* MgZnS2 (R3m), temperature: 300, grain: 20: Boltzmann equation in PET-MAD, on a structure that the potential relaxed and DFT didn't MLIP-BTE ⟨κ_lat⟩ at room temperature 18.33 W/m-K, κph at room temperature along the most thermally conductive direction, from the BTE using a machine learning potential (MLP) 19.66 W/m-K, lattice thermal conductivity along the least conductive direction at room temperature (BTE, machine-learned potential) 15.67 W/m-K, highest-to-lowest directional ratio of lattice thermal conductivity κl at room temperature obtained by solving the BTE with a machine learning potential (MLP) 1.25, average lattice thermal conductivity without isotope scattering at room temperature from the Boltzmann transport equation with a machine-learned interatomic potential 19.29 W/m-K, mean relative phonon linewidth at room temperature (BTE, machine-learning potential) 1.00 %
* jadeite (NaAlSi2O6) (C2/c), temperature: 300: Boltzmann equation in r²SCAN average κL (r2SCAN, 300 K) 9.6 W/m-K, minimum over directions of the lattice thermal conductivity κl at room temperature from r2SCAN Boltzmann transport 8.23 W/m-K, anisotropy factor κ_lat(max)/κ_lat(min) at room temperature from the BTE with the r2SCAN meta-GGA 1.50, average relative linewidth ⟨Γ/ω⟩ at room temperature from the r2SCAN phonon Boltzmann equation 1.32 %, coherence fraction κC/(κP + κC) at room temperature from r2SCAN BTE calculations 6.27 %; vs experiment: thermal conductivity 6.661 W/(m K) (jadeite)
* Cu3GaS4 (P-43m): r²SCAN plasma energy (minimum over polarisation directions) 3.64 eV, ratio of the second-largest to the largest principal plasma energy 1, solar absorptance αs (flat surface) 50 %, visible light transmittance of a film 200 nm thick 22 %, plasmonic FOM (−Re ε/Im ε) at 555 nm 0.00, reflectance at 555 nm 4 %
* TiNiH3 (Cmcm): r²SCAN, from the Fermi surface average unscreened plasma frequency 3.57 eV
* Sr2FeTiO6 (Fm-3m): r²SCAN, for the best-conducting or the mean polarisation lowest plasmon excitation energy (polarization-averaged or polarized along the best-conducting direction) 1.27 eV
* Mg2HgCdS4 (I-42m), temperature: 300: Boltzmann equation in r²SCAN average lattice thermal conductivity at room temperature from the Boltzmann transport equation with r2SCAN 3.85 W/m-K, κ_lat along the lowest-conductivity axis (T = 300 K, r²SCAN) 2.05 W/m-K, r2SCAN anisotropy ratio (max/min) of the lattice thermal conductivity κL at room temperature 2.3, mean relative phonon linewidth at room temperature (r2SCAN) 2.2 %, coherence fraction κC/(κP + κC) at room temperature from r2SCAN BTE calculations 3.34 %
* TaRu2Cd (Fm-3m): r²SCAN+rVV10 mean atomic volume 15.6 Å^3/atom
* LuS2 (Pnma), (111)-oriented surface: r²SCAN+rVV10 (remark: perhaps lowered by a distortion) surface energy 0.75 J m-2